DFT results

Crystal & Space group & Case & Theory & Remark & Surface energy per unit area [J/m^2] \\
\hline
Al-Ni compound Al$_2$Ni & P$\bar{3}$m1 & (11$\bar{2}$0) surface plane, 8.3 Å film & EAM (force field) & - & 1.43 \\
hafnium silicate (HfSiO$_4$) & P$\bar{4}$2$_1$m & (100) surface plane, 4.5 Å film & PET-OMAD-S (machine-learned potential) & - & 0.41 \\
HfTaNbC3 & Imm2 & (010) surface, 4.5 Å film & PET-OMAD-S (machine-learned potential) & - & 1.79 \\
dicobalt boride (Co$_2$B) & I4/mcm & (101) surface plane, 6.4 Å film & DFT-PBEsol & - & 3.13 \\
copper indium aluminum oxide (Cu$_3$In$_2$AlO$_6$) & C2/m & (010) surface plane, 9.6 Å film & DFT-PBE & - & 0.94 \\
barium copper arsenide (BaCu$_2$As$_2$) & I4/mmm & (100) surface plane, 10.5 Å film & r²SCAN+D3(BJ) & - & 1.07 \\
Mn-Fe-Ni compound MnFeNi$_2$ & Pmmm & (110) surface plane, 6.0 Å film & DFT-PBEsol & not the ground state & 2.45 \\
W-Mo compound WMo$_2$ & P$\bar{3}$m1 & (0001) surface plane, 8.2 Å film & DFT (LDA) & doubtful: it includes the strain energy of another functional's geometry & 3.55 \\